DFT results

RS-DDH gives B$_2$NP (P-4m2, tetragonal) (+3% biaxial strain in the (110) plane) a computed band gap of 1.66 eV.

HSE06 predicts that BaHBrCl (Pm) has a computed band gap of 6.29 eV.

HSE06 predicts that cubic HfO2 (Fm-3m) has a computed band gap of 5.41 eV. Experiment gives HfO2 (monoclinic, P21/c) a band gap of 5.7 eV.

PBEsol gives RbNbF$_3$ (Pm-3m, cubic) (on the lattice of RbVF3) (remark: doubtful: the cells may be in different spin or electronic states, so their differences needn't come from the stated change) a computed band gap of 0.00 eV.

r²SCAN gives NaGeCl$_3$ (R3c, rhombohedral) (+0.75% biaxial strain in the (0001) plane) a computed band gap of 4.23 eV.

HSE12 predicts that SrZn$_3$Ga (I4mm, tetragonal) has a computed band gap of 0.00 eV.

HSE06 predicts that BaCN$_2$ (R-3m, rhombohedral) (+1% biaxial strain in the (0001) plane, other dimensions held) has a computed band gap of 3.97 eV.

PBEsol predicts that BaZnH2O2At2 (Cm) has a computed band gap of 2.11 eV.

HSE06 predicts that Ag$_4$TiTe$_3$S (Cm, monoclinic) has a computed band gap of 1.63 eV.

HSE06+D3(BJ) gives InGaSSe (Cm, monoclinic) (-1.5% biaxial strain in the (001) plane) a computed band gap of 2.13 eV.

AM05 predicts that LuRu$_2$GeSi (Fmm2, orthorhombic) has a computed band gap of 0.00 eV.

HISS gives Rb$_2$NaCaF$_6$ (Fm-3m, cubic) (at 3 GPa) (remark: doubtful: a missing or small moment may come from starting with too little spin, or none) a computed band gap of 0.00 eV.